DFT results

Compound	System	Method	Remark	Transition-state destabilization relative to the clean surface, both energies referenced to the gas (positive = less stable) [eV]
loss of one H atom from adsorbed SiH4 to the Mo(110) surface, leaving SiH3* and H*, at a (CH3)3CN precoverage of 2.9 per nm²	periodic surface cell of 1.75 square nanometres	rev-vdW-DF2	this method missed its lab check on clean surfaces' barriers; the clean surface's cell may differ in width; the clean surface's value is doubtful	0.33
loss of one O atom from adsorbed RuO2 to the Ru(0001) surface, leaving RuO* and O*, at a CO precoverage of 3.9 per nm²	periodic surface cell of 1.02 square nanometres	rev-vdW-DF2	this method missed its lab check on clean surfaces' barriers; the clean surface was searched harder than the layer	0.52
dissociation step H2(a) → 2 H(a) over Rh(111) with an acac surface density of 2.5 nm⁻²	1.57 nm² cell, acac: acetylacetonate	optB88-vdW//rev-vdW-DF2	the same calculation in rev-vdW-DF2 missed its lab check on clean surfaces' barriers; the clean surface's cell may differ in width	0.14
reaction H2* → 2 H* on Al/Ni-terminated NiAl(110) precovered with 7.5 Cl per nm²	periodic surface cell of 0.94 square nanometres	r2SCAN+rVV10//rev-vdW-DF2	the same calculation in rev-vdW-DF2 missed its lab check on clean surfaces' barriers; it binds differently on the clean surface	-0.33
the reaction H2* → 2 H* on Si-terminated tetragonal MoSi2(112) precovered with 9.7 H per nm²	1.24 nm² cell	rev-vdW-DF2	this method missed its lab check on clean surfaces' barriers; the barrier may be too high, as the path starts above the reactants' lowest state; the surface itself rearranges; the layer rearranges into a higher form than its reference, and a lower one may exist; DFT didn't follow the whole path; it binds differently on the clean surface	0.63
the reaction Al(Me-amd)(CH3)* → Al(Me-amd)* + CH3* on Al-terminated θ-CuAl2(001) precovered with 8.2 N per nm²	1.46 nm² cell, Me-amd: N,N'-dimethylacetamidinate	r2SCAN+rVV10//rev-vdW-DF2	the same calculation in rev-vdW-DF2 missed its lab check on clean surfaces' barriers; the saddle has no imaginary mode on a rigid slab; the surface itself rearranges; the search may have missed a lower arrangement of the layer; may include a further rebuilding of the surface; it binds differently on the clean surface	-0.95
reaction Ir(MeCp)(cod)* → Ir(cyclo[C(CH2)CHCHCHCH])(cod)* + H* on Ir(111) precovered with 0.6 (MeCp) per nm²	1.61 nm² cell, cod: 1,5-cyclooctadiene	optB88-vdW//rev-vdW-DF2	the same calculation in rev-vdW-DF2 missed its lab check on clean surfaces' barriers; it binds differently on the clean surface	0.22